{"compound": "monoclinic HfO2", "space_group": "P21/c", "system": "W on Hf's site next to a vacancy of O, charge +1, spin 1/2, on the O site with 4 Hf at a mean 2.20 Å, about C1 symmetry, nucleus: Hf with 7 O at 2.04 to 2.23 Å, 3.38 Å from the atom with the most spin", "method": "HSE06", "spin density integrated over the atom's Voronoi cell [electrons]": 0.007, "s-projected spin magnetization within the atom's PAW sphere [electrons]": 0.001, "d-orbital spin population in the atom's PAW sphere [electrons]": 0.006}